DFT results

RuSi in Pm-3m, I trapped at a vacancy of Ru, I next to 8 Si and 6 Ru by PBEsol on rescaled r2SCAN geometries (remark: not checked against measurements; the small cell strains the interstitial, raising its energy) → vacancy trapping energy of interstitial iodine neglecting zero-point energy (positive when trapping is favorable) 5.32 eV, I–vacancy binding energy (relative to interstitial I, positive for attraction, with r2SCAN ZPE correction) 5.33 eV
TiAl3 in I4/mmm, I trapped at a vacancy of Ti, I next to 3 Ti and 9 Al, one Al atom moved from its own site to a site of Ti by RPBE on rescaled r2SCAN geometries (remark: not checked against measurements; the lowest interstitial has a host atom off its site, which may take a high barrier to reach; a lower, broken-up form of the interstitial isn't counted) → vacancy trapping energy of interstitial iodine neglecting zero-point energy (positive when trapping is favorable) 2.99 eV, I–vacancy binding energy (relative to interstitial I, positive for attraction, with r2SCAN ZPE correction) 2.99 eV